{"compound": "thermal ALD of TiN on N/Ti-terminated TiN(100) from Ti(N(CH3)2)3Cp, then (CH3)2NNH2", "system": "doses: 10 Pa for 2 s then 100 Pa for 10 s, with 5 s purges", "method": "a mean-field microkinetic model on rev-vdW-DF2 (worse than guessing on published processes)", "remark": "this model missed its lab check; the model lacks some of a nitride's states, so a lack of growth may be false; growth from the precursor alone may be false; the model has no sink for the precursor's carbon, so any that stays limits growth; unlimited, CVD-like growth from an endless supply of gas, with solid TiC favoured", "net N growth per cycle (400 °C) [atoms/nm²]": 0.30, "net Ti growth per cycle (400 °C) [atoms/nm²]": 0.30}
{"compound": "TaN thermal ALD with an AB sequence of TaCl5 and (CH3)2NNH2 on N-terminated ε-TaN(10-11)", "system": "doses: 10 Pa for 2 s then 100 Pa for 10 s, with 5 s purges", "method": "a mean-field microkinetic model on r²SCAN+rVV10//rev-vdW-DF2 (worse than guessing on published processes)", "remark": "this model missed its lab check; the model lacks some of a nitride's states, so a lack of growth may be false; saturation is unsure, as dense layers rebuild the surface; no growth of TaN; that may be false, as this functional puts deposition too far uphill", "net N growth per cycle (100 °C) [atoms/nm²]": 0.00, "net Ta growth per cycle (100 °C) [atoms/nm²]": 0.00}